Simulation summary

crystal; symmetry; case; theory; remark; result
CdIn2TeSSe2; P1; -; r2SCAN+D3(BJ); -; atomic volume 29.6 Å³ per atom
CaMgSe2; R-3m; -; r2SCAN meta-GGA; -; "mh* (harmonic average over directions) 0.437 m0; arithmetic mean of the Voigt and Reuss shear moduli 37.38 GPa; E_VRH 92.57 GPa; elastic tensor component C11 106.4 GPa; elastic tensor component C12 35.13 GPa"
Li2AlGaSe4; I-4; -; PET-OMAD-S (machine-learned potential); without LO-TO splitting; highest Γ-point phonon frequency 359 cm⁻¹
MnPb2; I4/mcm; -; N12; not the ground state; "electronic DOS in a window of about ±0.4 eV centered on the Fermi energy 0.778 states/eV per atom; spin polarization ratio near the Fermi energy -21.52 %; Γ-point frequency of the computational cell's topmost phonon branch 167.3 cm⁻¹; max. atomic spin moment ms 2.869 Bohr magnetons"
AgB; R-3m; -; r2SCAN meta-GGA; -; "electronic DOS in a window of about ±0.2 eV centered on the Fermi energy 0.250 states/eV per atom; ħω_p (directional average) 7.283 eV; bare in-plane plasma frequency ωp,ab 7.761 eV; Drude plasma frequency for light polarized along c 6.218 eV; direction-averaged resistivity scaling figure of merit (ρ0λ) 9.541 10⁻¹⁶ Ω m²; in-plane ρλ product 7.871 10⁻¹⁶ Ω m²"
Cs4TlCl5; I4; under uniaxial strain of -2.4% in the [100] direction; r2SCAN meta-GGA; -; "lowest optical-branch frequency at the BZ center (negative for an imaginary mode) 31.48 cm⁻¹; direction-averaged optical dielectric constant 2.577; polarization-averaged long-wavelength refractive index 1.605"
RbVTe3; C2221; -; HSE06 hybrid DFT; without LO-TO splitting; highest Γ-point phonon frequency 316 cm⁻¹
Cd4Mg3Se2Te5; R3m; -; DFT (PBEsol); -; atomic volume 31.9 Å³ per atom
Ca2Sn3O8; C2/m; under an applied pressure of 15 GPa; SCAN+rVV10; -; calculated lowest direct bandgap 4.026 eV
BCl; P42/nmc; at 1.5 GPa; HSE06+BSE; -; "binding energy of the lowest Q = 0 exciton 2.067 eV; EX (lowest bright state) 3.352 eV"
Nb2Co3Cu; R-3m; -; DFT (PBEsol); without LO-TO splitting; highest Γ-point phonon frequency 388 cm⁻¹
Al4BSb5; R3m; -; DFT (PBEsol); -; atomic volume 26.9 Å³ per atom
TaAlSeCl4; C2; -; DFT (PBEsol); doubtful; "direction-averaged optical dielectric constant 6.628; polarization-averaged long-wavelength refractive index 2.574"
Ga2AlBP4; P3m1; -; SCAN; doubtful: it includes the strain energy of another functional's geometry; ΔEf -0.32 eV per atom
SbRuO3; R3c; in the unit cell of SbCrO3; r2SCAN meta-GGA; -; electronic DOS in a window of about ±0.4 eV centered on the Fermi energy 0.539 states/eV per atom
silicon disulfide; P3221; under an applied pressure of 4.5 GPa; DFT (PBEsol); -; calculated bandgap energy 1.82 eV